First-principles data

Q: What does r2SCAN ΔSCF give for an In atom (with a share of the trapped electrons; neighbours O at 2.07, 2.11 and 2.16 Å; nearest metal In at 2.69 Å; 4.13 Å from the defect) at interstitial H (charge -1; as a hydroxyl; nearest metals In at 2.4 Å, In at 2.4 Å, In at 2.5 Å, In at 2.9 Å and Ga at 3.0 Å) in amorphous oxide with a metal composition of In:Ga:Zn = 4:1:1 (remark: not checked against measurements; a learned potential made the glass; metals trap two of the electrons, and in HSE06 such forms are almost never as stable as charge +1; includes a lasting rearrangement of the glass; without the cell's charged background, about 0.2 eV higher per unit of positive charge)?
A: The ΔEB(In 3d) with respect to the pristine-film In average is -0.05 eV.

Task: estimate the HSE06 ΔSCF on r2SCAN geometries result for an In atom (neighbours O at 2.12, 2.23, 2.25, 2.25 and 2.32 Å; H at 1.78 Å; nearest metal Zn at 3.06 Å; 1.78 Å from the defect) at interstitial H (charge -1; as H on metal; nearest metals In at 1.8 Å, In at 2.0 Å, In at 2.8 Å, In at 3.0 Å and In at 3.4 Å) in amorphous oxide with a metal composition of In:Ga:Zn = 3:1:2 (remark: not checked against measurements; a learned potential made the glass; usually not the lowest form at this charge; includes a lasting rearrangement of the glass; without the cell's charged background, about 0.2 eV higher per unit of positive charge).
Answer: ΔEB(In 3d) with respect to the pristine-film In average -0.17 eV

Q: What does PBEsol ΔSCF on r2SCAN geometries give for a hydrogen–carbon defect pair (H_i–C_O) in bixbyite In2O3 (Ia-3, no. 206) (charge -1, atom: In with 1 C at 2.15 Å and 5 O at 2.20 to 2.28 Å, 2.2 Å from the defect) (remark: such values missed their lab check, which had only other elements)?
A: The In 3d core-level shift relative to the same site in the perfect crystal is -0.68 eV and the ΔEB(In 3d) relative to the perfect-crystal In site average is -0.67 eV.

Task: estimate the LAK ΔSCF on r2SCAN geometries result for an In atom (with a share of the trapped electrons; neighbours O at 2.12, 2.13, 2.17, 2.23 and 2.28 Å; nearest metal Zn at 2.82 Å; 2.1 Å from the defect) at an O vacancy (charge 0; the missing O was bonded to 3 In and 1 Zn; nearest metals Zn at 1.9 Å, In at 2.1 Å, In at 2.2 Å, In at 2.7 Å and Zn at 3.3 Å) in amorphous In-Zn oxide (In:Zn = 1:1) (remark: not checked against measurements; a learned potential made the glass; the structure isn't a minimum in HSE06; it may ionize in a larger cell).
Answer: ΔEB(In 3d) with respect to the pristine-film In average -0.37 eV